Computed values

C15H11BrN2O in No. 2; r2SCAN+rVV10 shifted to the HSE06 gap; principal refractive index at 589 nm (35° from b) 1.60; n(589 nm) at 50° from the a axis 1.98; n (λ = 589 nm, E at 41° to c) 2.20
Au5Pt in No. 65; DFT (r2SCAN); computed electronic band gap E_g with SOC included 0.00 eV
Pt5MgSb in No. 123; DFT (r2SCAN); ⟨V_Bader⟩(Mg) 5.0 Å3; ⟨V_Bader⟩(Pt) 19.4 Å3; ⟨V_Bader⟩(Sb) 16.7 Å3
Nb2NiRh2 in C2/m; DFT (r2SCAN); ε″ (interband, 0.5 eV) 105; ε″ (interband, 0.75 eV) 75; ε″ (interband, 1 eV) 51; ε″ (interband, 1.25 eV) 43; ε″ (interband, 1.5 eV) 40; ε″ (interband, 2 eV) 31
YCuSi3 in P2/m; DFT (r2SCAN); ε″ (interband, 0.5 eV) 61; ε″ (interband, 0.75 eV) 48; ε″ (interband, 1 eV) 33; ε″ (interband, 1.25 eV) 30; ε″ (interband, 1.5 eV) 25; ε″ (interband, 2 eV) 24
Li3PaV2S6 in C2/m; DFT (r2SCAN); effective mass of holes in the [101] direction 7.7 mₑ; hole effective mass along [010] 15 mₑ; m_h* at 4° from [10−1] 17 mₑ
Os3Th7 in No. 186; DFT (r2SCAN); ε″ (interband, 3 eV) 16; ε″ (interband, 5 eV) 10
RhMoZr6 in No. 139; DFT (r2SCAN); bulk modulus K 115 GPa
YCd3P3 in P63/mmc; DFT (r2SCAN); zz component of the Y electric-field-gradient tensor in its principal axis system 2.82 ×10²¹ V/m²; quadrupole asymmetry parameter for yttrium 0.00
CaMgAu2Al2 in P-3m1; DFT (r2SCAN); CIELAB lightness 80; a* 7; b* 8; C*_ab 11
TaH in Cccm; DFT (r2SCAN); size of the H NMR quadrupolar coupling C_Q 0.028 MHz; highest nuclear quadrupole resonance frequency of hydrogen 0.022 MHz
In2SiF8 in No. 12; r2SCAN+rVV10; enthalpy of formation -2.86 eV/atom
Cr5W in No. 65; DFT (r2SCAN); tungsten 5d occupation number per atom 5.0; mean energy of the filled tungsten 5d states measured from the Fermi level -2.92 eV; chromium 3d occupation number per atom 5.0; mean energy of the filled chromium 3d states measured from the Fermi level -2.44 eV
TiNiBi2O6 in No. 14; r2SCAN+U; bulk modulus K 173 GPa
WNb3Zr2 in No. 166; DFT (r2SCAN); bulk modulus K 160 GPa
InCo2NaF8 in No. 65; r2SCAN+U; effective mass of electrons along the crystallographic a axis 0.56 mₑ; m_e*[010] 0.58 mₑ; electron effective mass along c 0.65 mₑ
ZnLa4Si3 in No. 25; DFT (r2SCAN); elastic shear modulus 37.4 GPa; elastic modulus (E) 93.3 GPa; Poisson ratio 0.25; density ρ 5.53 g/cm^3; bulk modulus B 61.9 GPa; universal elastic anisotropy (A_U) 0.40
GaZrSc in No. 107; DFT (r2SCAN); width of the photon-energy range with hyperbolic dispersion 0.00 eV; mean imaginary dielectric constant ε₂ due to interband transitions at wavelengths of 800 to 2500 nm 35
Ir4MgSc3 in No. 166; DFT (r2SCAN); D(E_F) with spin-orbit interaction 0.32 per eV per atom; cohesive energy per atom with spin-orbit coupling (SOC) 5.85 eV/atom
RhNiMg2Ge2 in No. 72; DFT (r2SCAN); zz component of the Mg electric-field-gradient tensor in its principal axis system -1.21 ×10²¹ V/m²; quadrupole asymmetry parameter for magnesium 0.16; size of the Mg NMR quadrupolar coupling C_Q 5.83 MHz; highest nuclear quadrupole resonance frequency of magnesium 1.74 MHz; zz component of the Ni electric-field-gradient tensor in its principal axis system -1.40 ×10²¹ V/m²; quadrupole asymmetry parameter for nickel 0.06
PaLa6O12 in No. 148; DFT (r2SCAN); lanthanum 5d occupation number per atom 1.1; mean energy of the filled lanthanum 5d states measured from the Fermi level -1.84 eV; lanthanum 4f occupation number per atom 0.2; mean energy of the filled lanthanum 4f states measured from the Fermi level -0.93 eV; protactinium 6d occupation number per atom 1.6; mean energy of the filled protactinium 6d states measured from the Fermi level -2.55 eV
AgPdSe3 in C2/m; DFT (r2SCAN); density of states at the Fermi energy 0.35 per eV per atom
NpPbBr6 in No. 12; r2SCAN+rVV10; electron effective mass m* 1.80 mₑ
Fe2VNb in No. 123; DFT (r2SCAN); abs. cross section per particle volume (small sphere in water, 400–700 nm) 12 μm²/μm³; abs. cross section per particle volume (small sphere in water, 700–1350 nm) 4.4 μm²/μm³